Compound & Symmetry & Functional & Enthalpy of formation [eV/atom] \\
\hline
Hg3ZnTe4 & I-42m & DFT-r2SCAN & -0.29 \\
Rb2LiAs & Cmcm & PET-MAD-S 1.6+D3(BJ) (machine-learned potential) & -0.57 \\